{"formula": "MgO", "sg": "Fm-3m", "case": "Sc on Mg's site next to a vacancy of O, charge 0, spin 1/2, about C2v symmetry, nucleus: Mg with 5 O at 2.07 to 2.14 Å, 2.93 Å from the atom with the most spin, mean of 2 alike", "xc": "HSE06 hybrid DFT", "remark": "the isotropic part lacks core polarization", "²⁵Mg isotropic hyperfine coupling constant [MHz]": -20.6, "anisotropic ²⁵Mg hyperfine coupling constant b (A∥ = a + 2b) [MHz]": -1.46}
{"formula": "Ga-Zn-O in the amorphous phase (Ga:Zn at. ratio 1:5)", "case": "Zn atom (neighbours O at 1.90 and 1.92 Å; H at 1.65 Å; nearest metal Ga at 2.57 Å; 1.56 Å from the defect) at an O vacancy holding one H (charge 0; as H on metal; the missing O was bonded to 1 Ga and 2 Zn; nearest metals Zn at 1.6 Å, Ga at 1.9 Å, Zn at 1.9 Å, Zn at 3.1 Å and Zn at 3.5 Å)", "xc": "LAK on r2SCAN geometries", "remark": "a learned potential made the glass; it may ionize in a larger cell; this form is never the stable one in HSE06", "s-orbital spin population in the atom's PAW sphere [electrons]": 0.002, "spin-up minus spin-down p occupancy of the atom's PAW sphere [electrons]": 0.043, "d-projected spin population within the atomic PAW sphere [electrons]": 0.026}
{"formula": "restructured amorphous Si3N4 with fluorine and NH", "case": "one impact of a neutral 50 eV Ar atom, normal incidence, impact line 0.33 Å from a H atom 1.0 Å below the top and 0.78 Å from a N atom 1.8 Å below the top, slab at 0 K, at peak force on the projectile", "xc": "PBEsol on r2SCAN geometries", "remark": "not checked against measurements; one trajectory, not a mean; a learned potential made the glass", "potential energy change ΔE_pot from the resting slab and far-off projectile [eV]": 10.63}
{"formula": "ferroelectric LiTaO3", "sg": "R3c", "case": "Pt on Ta's site", "xc": "r2SCAN meta-GGA", "minimum Pt–O interatomic distance in charge state -3 [Å]": 2.02, "Δr(Pt) from the lattice site, q = -3 [Å]": 0.07}
{"formula": "hydroxylated anatase TiO2(001), with 4.7 terminal OH per nm²", "case": "Zr atom (in C6H18N3Zr; bonded to 3 N, and to 3 O of the surface) of the adsorbed product of the step O-H* + Zr(NMe2)4 → O-Zr(NMe2)3* + HNMe2, coverage 0.78 per nm²", "xc": "r2SCAN ΔSCF on r2SCAN+rVV10 geometries", "remark": "not checked against measurements; the real surface's full reconstruction is left out; the product may have lower forms; less sure for a transition metal in a compound", "Zr 3d5/2 BE shift from Zr bonded to 4 N in gaseous Zr(NMe2)4 [eV]": 1.42, "initial-state part of the Zr 3d5/2 shift (relative to Zr bonded to 4 N in gaseous Zr(NMe2)4) [eV]": 2.48, "final-state (screening) part of the Zr 3d5/2 shift (relative to Zr bonded to 4 N in gaseous Zr(NMe2)4) [eV]": -1.06}
{"formula": "amorphous In-Ga-Zn-O (In:Ga:Zn = 2:3:1)", "case": "O atom (bonded to 1 In and 2 Ga at 1.83 to 2.13 Å) (the lower in coupling of 2 such), quenched, defect-free, sample ID 7", "xc": "LAK on r2SCAN geometries", "remark": "such values missed their lab check; a learned potential made the glass", "¹⁷O quadrupole coupling constant (C_Q) [MHz]": 4.24}
{"formula": "In-Ga-O in the amorphous phase (In:Ga at. ratio 2:1)", "case": "O atom (bonded to 2 In and 1 Ga; 3.25 Å from the defect) at an O vacancy holding two H (charge +2; as one H on metal and a hydroxyl; the missing O was bonded to 1 In and 2 Ga; nearest metals Ga at 1.8 Å, Ga at 2.0 Å, In at 2.6 Å, In at 3.3 Å and In at 3.3 Å)", "xc": "r2SCAN meta-GGA", "remark": "not checked against measurements; a learned potential made the glass; includes a lasting rearrangement of the glass; without the cell's charged background, about 0.2 eV higher per unit of positive charge; with the core hole its sign may differ", "initial-state O 1s binding energy relative to the average for oxygen in the defect-free film [eV]": 0.30, "defect-induced initial-state shift in the O 1s binding energy of the same atom [eV]": 0.00}
{"formula": "bare Au(111) facet", "case": "reaction H2O → OH* + H* (dissociative adsorption), periodic surface cell, 1.16 nm²", "xc": "r2SCAN+rVV10", "TS bond length of the H–O bond that is cleaved [Å]": 1.71, "lower bound on the TS imaginary frequency [cm^-1]": 578}